First-principles data

crystal; symmetry; system; functional; remark; result
BaPbTe2; R-3m; (10-14)-oriented surface; r2SCAN+rVV10; -; surface energy 0.34 J/m2
GeIr2O6; P-421m; -; r²SCAN; -; "density 10.00 g/cm³; energy above competing phases 11 meV/atom; cohesive energy 5.14 eV/atom; states at Fermi level 0.28 per eV per atom"
HfGeO4; I4_1/a; -; r2SCAN+rVV10; -; "density-of-states mass of the electrons 2.54 mₑ; density-of-states mass of the holes 10.10 mₑ; electrons' least distance to the next band, among the states near their edge 0.62 eV; electron mass in the lightest direction 0.68 mₑ; electron mass in the heaviest direction 2.20 mₑ; distance from the electrons' edge to the other spin's 0.00 eV"
Fe2Co4PdPt8Al; P4/mmm; (114)-oriented surface; r²SCAN; on (114), O next to Fe, H to Co and Pt; energy of H2O's fragments side by side in r2SCAN -1.18 eV